Simulation summary

With DFT (PBEsol), we obtain for the neutral N vacancy (V_N) (site 3 of 7) in Sc4Al3N7 in #8 (42-atom supercell, elemental reference states) an energy of formation of 3.5 eV.